DFT results

Compound & Symmetry & Theory & Bulk modulus K [GPa] \\
\hline
Y2RhGa8 intermetallic & No. 123 & r2SCAN & 86 \\
ZrZnIn & Amm2 & r2SCAN & 98 \\
V2CS & No. 194 & r2SCAN & 166 \\
testibiopalladite (PdSbTe) & - & r2SCAN & 85 \\
strontium gold oxide (SrAuO2) & No. 12 & r2SCAN & 92 \\
LiInF4 & Pbcn & r2SCAN & 73 \\
CaYRh4 intermetallic & No. 216 & r2SCAN & 153 \\
potassium vanadyl phosphate (KVO(PO4)) & No. 19 & r2SCAN+U & 40 \\